At the r2SCAN+rVV10 level, SnGe₃O₄ (space group P1) ((001)-plane biaxial strain: +1.5%) shows a maximum distance from Ge to its first-shell neighbors of 1.957 angstrom and an out-of-plane strain ε⊥ for the (001) orientation of -0.935 %.